Formula, Space group, System, Theory, Remark, Result, experimental value
fergusonite YNbO4, C2/c, -, PBEsol, -, hole mass (harmonic mean over directions) 1.787 m_e, -
tetragonal TiO2, P4_2/nmc, -, WC, doubtful, hole mass (harmonic mean over directions) 1.199 m_e, "TiO2 (anatase, I41/amd): hole mass = 0.8 m_e (298 K)"
Cs3AgO, P63/mmc, -2% biaxial strain in the (10-10) plane, PBEsol, doubtful, hole mass (harmonic mean over directions) 1.153 m_e, -
RbPbI2Br, Pmmm, at 8 GPa, LDA, doubtful: the gap is so narrow that the bands may be inverted, hole mass (harmonic mean over directions) 0.168 m_e, -
cubic TiBaO3, -, (001)-plane biaxial strain: -1.2%, PBE, doubtful, hole mass (harmonic mean over directions) 1.176 m_e, -
monoclinic ordered In0.25Ga0.75N, Pc, -, vdW-DF-cx, -, hole mass (harmonic mean over directions) 0.296 m_e, -
lonsdaleite (C), P6_3/mmc, (0001)-plane biaxial strain: +1.6%, RPBE, -, "hole mass (harmonic mean over directions) 0.455 m_e; energy relative to the unstrained cell 10.97 meV/atom; mean in-plane stress, positive in tension 18.43 GPa", "unstrained C (diamond, Fd-3m): hole mass = 0.75 m_e (298 K)"
cubic ordered Sn0.25Si0.75C, P-43m, uniaxial strain ε = +0.8% along [111], r²SCAN, -, "hole mass (harmonic mean over directions) 0.587 m_e; energy relative to the unstrained cell 1.044 meV/atom; uniaxial stress, positive in tension 3.593 GPa", -
rhombohedral CrIn6O12, R-3, -, PBEsol, doubtful, hole mass (harmonic mean over directions) 6.410 m_e, -
alpha-LiH2N, I-4, at 2 GPa, GLLB-SC, -, hole mass (harmonic mean over directions) 5.035 m_e, -
NaLaHf2O6, P4/mmm, -, PBEsol, doubtful, hole mass (harmonic mean over directions) 1.614 m_e, -
orthorhombic CaSi6N8, Imm2, -, PBEsol, -, hole mass (harmonic mean over directions) 1.510 m_e, -
trigonal Mo3WS7Se, P3m1, "(0001) in-plane biaxial strain of +2%, no out-of-plane cell relaxation", vdW-DF-C09, doubtful: the gap is so narrow that the bands may be inverted, hole mass (harmonic mean over directions) 0.787 m_e, -
cubic TiSiO4, F-43m, at 2 GPa, BLYP, doubtful, hole mass (harmonic mean over directions) 1.649 m_e, -
trigonal ordered WS1.75Se0.25, P3m1, under +1.8% shear between [1-100] and [0001], GFN1-xTB (tight binding), -, hole mass (harmonic mean over directions) 0.757 m_e; energy relative to the unstrained cell 0.228 meV/atom; shear stress 0.228 GPa, -
tetragonal SnTiBa2O6, P4/mmm, "(110) in-plane biaxial strain of +2%, no out-of-plane cell relaxation", SCAN, -, hole mass (harmonic mean over directions) 1.221 m_e, -
tetragonal AuI, P4_2/ncm, -, GLLB-SC, -, hole mass (harmonic mean over directions) 0.513 m_e, -
rhombohedral HfSi2N4, R3m, "(11-20) in-plane biaxial strain of -3%, no out-of-plane cell relaxation", PBE, -, hole mass (harmonic mean over directions) 1.011 m_e, -
tetragonal Tl3BrI2, P4/mmm, -, LDA, doubtful, hole mass (harmonic mean over directions) 0.280 m_e, -
monoclinic Zn2CdMgSe4, Pm, -, PBEsol, -, hole mass (harmonic mean over directions) 0.263 m_e; shear modulus (Hill average) 20.20 GPa; Young's modulus (Hill average) 54.12 GPa; Poisson's ratio (Hill average) 0.339; longitudinal speed of sound in a polycrystal 4.119 km/s, -
tetragonal ordered Cd0.5Zn0.5Se, P-4m2, "(001) in-plane biaxial strain of +3%, no out-of-plane cell relaxation", PBEsol, -, "hole mass (harmonic mean over directions) 0.160 m_e; energy relative to the unstrained cell 15.62 meV/atom; mean in-plane stress, positive in tension 3.258 GPa", -
rhombohedral BiLi2SbO6, R3, (0001)-plane biaxial strain: +1.6%, LDA, doubtful, hole mass (harmonic mean over directions) 3.228 m_e, -
1:2 ordered perovskite Nb2MgBa3O9, -, at 2.5 GPa, PBEsol, doubtful, hole mass (harmonic mean over directions) 1.216 m_e, -
beta-NaS, P63/mmc, +1% biaxial strain in the (0001) plane, GLLB-SC, doubtful, hole mass (harmonic mean over directions) 1.292 m_e, -